Computed values

When CaSnTe2 (R-3m) is calculated with PET-OMat-S (machine-learned potential), the isotropic shear modulus μ (Hill approximation) is 22.41 GPa, the isotropic Young's modulus in the Voigt–Reuss–Hill (VRH) scheme is 56.02 GPa, the elastic tensor component C11 is 63.87 GPa, the elastic tensor component C12 is 18.07 GPa, the elastic tensor component C13 is 28.03 GPa and the elastic tensor component C33 is 60.31 GPa.

We ran PBEsol on tetragonal RbCs3N6I2 (P4) and found that its isotropic shear modulus μ (Hill approximation) is 8.47 GPa, its isotropic Young's modulus in the Voigt–Reuss–Hill (VRH) scheme is 21.42 GPa, its maximum phonon frequency at Γ (simulation cell) is 2089 1/cm, its E_mix (ref. Rb2N3I and Cs2N3I, both P4/mbm) is 2.269 meV per atom, its νH is 0.265 and its longitudinal sound velocity vl (polycrystalline) is 2.568 km s⁻¹.

When tetragonal CuAgBa2 (P4/mmm) is calculated with PET-MAD-S 1.6 (machine-learned potential), the isotropic shear modulus μ (Hill approximation) is 12.43 GPa, the isotropic Young's modulus in the Voigt–Reuss–Hill (VRH) scheme is 32.85 GPa, the elastic tensor component C11 is 48.16 GPa, the elastic tensor component C12 is 21.45 GPa, the elastic tensor component C13 is 22.23 GPa and the elastic tensor component C33 is 48.05 GPa.

When MgCdO2 (Pmmn) is calculated with MACE-MPA-0 (machine-learned potential), the isotropic shear modulus μ (Hill approximation) is 62.42 GPa, the isotropic Young's modulus in the Voigt–Reuss–Hill (VRH) scheme is 161.8 GPa, the total-energy difference E − E_R-3m is 10.50 meV per atom, the νH is 0.296, the longitudinal sound velocity vl (polycrystalline) is 6.001 km s⁻¹ and the transverse acoustic velocity vT in polycrystalline form is 3.228 km s⁻¹.

We ran r2SCAN on rhombohedral MgS (R3m) and found that its isotropic shear modulus μ (Hill approximation) is 21.28 GPa, its isotropic Young's modulus in the Voigt–Reuss–Hill (VRH) scheme is 57.18 GPa, its elastic tensor component C11 is 92.69 GPa, its elastic tensor component C12 is 50.55 GPa and its elastic tensor component C13 is 41.96 GPa.

When tetragonal Au6PdMg (I4/mmm) is calculated with PET-OMat-S (machine-learned potential), the isotropic shear modulus μ (Hill approximation) is 22.04 GPa, the isotropic Young's modulus in the Voigt–Reuss–Hill (VRH) scheme is 62.40 GPa, the elastic tensor component C11 is 146.9 GPa, the elastic tensor component C12 is 115.9 GPa, the elastic tensor component C13 is 112.5 GPa and the elastic tensor component C33 is 138.0 GPa.

When orthorhombic Hf4C3N (Cmmm) is calculated with MACE-MPA-0 (machine-learned potential), the isotropic shear modulus μ (Hill approximation) is 206.9 GPa, the isotropic Young's modulus in the Voigt–Reuss–Hill (VRH) scheme is 502.9 GPa, the νH is 0.215, the longitudinal sound velocity vl (polycrystalline) is 6.638 km s⁻¹, the transverse acoustic velocity vT in polycrystalline form is 3.999 km s⁻¹ and the Debye temperature (elastic) is 571.0 K.

When Al3As2Sb (P31m) is calculated with PET-OMat-S (machine-learned potential), the isotropic shear modulus μ (Hill approximation) is 34.63 GPa, the isotropic Young's modulus in the Voigt–Reuss–Hill (VRH) scheme is 87.11 GPa, the elastic tensor component C11 is 109.8 GPa, the elastic tensor component C12 is 40.60 GPa, the elastic tensor component C13 is 27.91 GPa and the elastic tensor component C33 is 127.0 GPa.

When orthorhombic Ir2MoHf3 (Cmmm) is calculated with PET-MAD-S 1.6 (machine-learned potential), the isotropic shear modulus μ (Hill approximation) is 74.29 GPa, the isotropic Young's modulus in the Voigt–Reuss–Hill (VRH) scheme is 196.1 GPa, the νH is 0.320, the longitudinal sound velocity vl (polycrystalline) is 4.179 km s⁻¹, the transverse acoustic velocity vT in polycrystalline form is 2.152 km s⁻¹ and the Debye temperature (elastic) is 276.2 K.

We ran PET-OMAD-S (machine-learned potential) on orthorhombic Au3Ca2Si (Pmm2) and found that its isotropic shear modulus μ (Hill approximation) is 27.76 GPa, its isotropic Young's modulus in the Voigt–Reuss–Hill (VRH) scheme is 73.08 GPa, its νH is 0.316, its longitudinal sound velocity vl (polycrystalline) is 3.346 km s⁻¹, its transverse acoustic velocity vT in polycrystalline form is 1.735 km s⁻¹ and its Debye temperature (elastic) is 209.6 K.

We ran SevenNet-l3i5 (machine-learned potential) on monoclinic GaAuSeS (C2) and found that its isotropic shear modulus μ (Hill approximation) is 7.60 GPa, its isotropic Young's modulus in the Voigt–Reuss–Hill (VRH) scheme is 20.42 GPa, its maximum phonon frequency at Γ (simulation cell) is 348.4 1/cm, its E_mix (ref. AuGaSe2 and AuGaS2, both I-42m) is -1.130 meV per atom, its νH is 0.344 and its longitudinal sound velocity vl (polycrystalline) is 2.314 km s⁻¹.

When cubic SnCuPtMg (F-43m) is calculated with PET-OMAD-S (machine-learned potential), the isotropic shear modulus μ (Hill approximation) is 19.37 GPa, the isotropic Young's modulus in the Voigt–Reuss–Hill (VRH) scheme is 55.07 GPa, the elastic tensor component C11 is 118.1 GPa, the elastic tensor component C12 is 117.2 GPa, the elastic tensor component C44 is 62.41 GPa and the νH is 0.422.

We ran r2SCAN on cubic OsTiTe (F-43m) and found that its isotropic shear modulus μ (Hill approximation) is 68.31 GPa, its isotropic Young's modulus in the Voigt–Reuss–Hill (VRH) scheme is 181.2 GPa, its elastic tensor component C11 is 263.3 GPa, its elastic tensor component C12 is 129.5 GPa and its elastic tensor component C44 is 69.26 GPa.

When tetragonal ordered Ba0.5Sr0.5F2 (P4/nmm) (2 + 2 superlattice) is calculated with PET-MAD-S 1.6 (machine-learned potential), the isotropic shear modulus μ (Hill approximation) is 31.17 GPa, the isotropic Young's modulus in the Voigt–Reuss–Hill (VRH) scheme is 80.87 GPa, the νH is 0.297, the longitudinal sound velocity vl (polycrystalline) is 4.825 km s⁻¹, the transverse acoustic velocity vT in polycrystalline form is 2.592 km s⁻¹ and the Debye temperature (elastic) is 329.1 K.

We ran PET-OMat-S (machine-learned potential) on orthorhombic Ag2Pt3CoSc2 (Fmmm) and found that its isotropic shear modulus μ (Hill approximation) is 64.83 GPa, its isotropic Young's modulus in the Voigt–Reuss–Hill (VRH) scheme is 169.4 GPa, its maximum phonon frequency at Γ (simulation cell) is 233.5 1/cm, its νH is 0.307, its longitudinal sound velocity vl (polycrystalline) is 4.363 km s⁻¹ and its transverse acoustic velocity vT in polycrystalline form is 2.304 km s⁻¹.

When trigonal Ir2PdSi2 (P-3m1) is calculated with PET-MAD-S 1.6 (machine-learned potential), the isotropic shear modulus μ (Hill approximation) is 65.46 GPa, the isotropic Young's modulus in the Voigt–Reuss–Hill (VRH) scheme is 176.6 GPa, the elastic tensor component C11 is 302.4 GPa, the elastic tensor component C12 is 153.1 GPa, the elastic tensor component C13 is 148.0 GPa and the elastic tensor component C33 is 256.8 GPa.

When monoclinic Hg2CdZnSeS2Te (Pm) is calculated with N12, the isotropic shear modulus μ (Hill approximation) is 17.05 GPa, the isotropic Young's modulus in the Voigt–Reuss–Hill (VRH) scheme is 45.96 GPa, the maximum phonon frequency at Γ (simulation cell) is 269.6 1/cm, the E_mix (ref. Cd2Hg2SeS2Te and Zn2Hg2SeS2Te, both Pm) is 2.306 meV per atom, the νH is 0.348 and the longitudinal sound velocity vl (polycrystalline) is 3.339 km s⁻¹.

We ran SevenNet-0 (machine-learned potential) on monoclinic Ta2Zr2CN (P2/m) and found that its isotropic shear modulus μ (Hill approximation) is 58.51 GPa, its isotropic Young's modulus in the Voigt–Reuss–Hill (VRH) scheme is 158.6 GPa, its νH is 0.356, its longitudinal sound velocity vl (polycrystalline) is 5.021 km s⁻¹, its transverse acoustic velocity vT in polycrystalline form is 2.376 km s⁻¹ and its Debye temperature (elastic) is 321.1 K.

When tetragonal GaAl4Ni (P4/mmm) is calculated with PET-OMat-S (machine-learned potential), the isotropic shear modulus μ (Hill approximation) is 46.54 GPa, the isotropic Young's modulus in the Voigt–Reuss–Hill (VRH) scheme is 118.3 GPa, the elastic tensor component C11 is 155.7 GPa, the elastic tensor component C12 is 51.18 GPa, the elastic tensor component C13 is 59.50 GPa and the elastic tensor component C33 is 124.1 GPa.

We ran PBEsol on rhombohedral GaIn3YN5 (R3m) and found that its isotropic shear modulus μ (Hill approximation) is 37.76 GPa, its isotropic Young's modulus in the Voigt–Reuss–Hill (VRH) scheme is 103.6 GPa, its elastic tensor component C11 is 211.7 GPa, its elastic tensor component C12 is 100.4 GPa and its elastic tensor component C13 is 83.25 GPa.

We ran PET-OMat-S (machine-learned potential) on tetragonal NiMo2Ti3 (P4/mmm) and found that its isotropic shear modulus μ (Hill approximation) is 21.37 GPa, its isotropic Young's modulus in the Voigt–Reuss–Hill (VRH) scheme is 61.34 GPa, its elastic tensor component C11 is 214.0 GPa, its elastic tensor component C12 is 149.1 GPa, its elastic tensor component C13 is 116.8 GPa and its elastic tensor component C33 is 234.7 GPa.

We ran PBEsol on cubic IrZrP (F-43m) and found that its isotropic shear modulus μ (Hill approximation) is 61.68 GPa, its isotropic Young's modulus in the Voigt–Reuss–Hill (VRH) scheme is 166.4 GPa, its elastic tensor component C11 is 253.0 GPa, its elastic tensor component C12 is 149.3 GPa and its elastic tensor component C44 is 69.25 GPa.

When Li2MgSiSe4 (I-4) is calculated with PBEsol, the isotropic shear modulus μ (Hill approximation) is 13.37 GPa, the isotropic Young's modulus in the Voigt–Reuss–Hill (VRH) scheme is 35.64 GPa, the elastic tensor component C11 is 48.89 GPa, the elastic tensor component C12 is 24.98 GPa and the elastic tensor component C13 is 31.96 GPa.

We ran PET-MAD-S 1.6 (machine-learned potential) on Ga2Al4N3P3 (Cm) and found that its isotropic shear modulus μ (Hill approximation) is 70.68 GPa, its isotropic Young's modulus in the Voigt–Reuss–Hill (VRH) scheme is 178.4 GPa, its νH is 0.262, its Vickers hardness (empirical model) is 10.67 GPa, its longitudinal sound velocity vl (polycrystalline) is 7.889 km s⁻¹ and its transverse acoustic velocity vT in polycrystalline form is 4.482 km s⁻¹.